Calculated properties

1. WNbMo₃ in R3m: r²SCAN ΔEf -0.08 eV atom⁻¹
2. Ti₂W₂CN₃ in Pmm2: r²SCAN ΔEf -0.73 eV atom⁻¹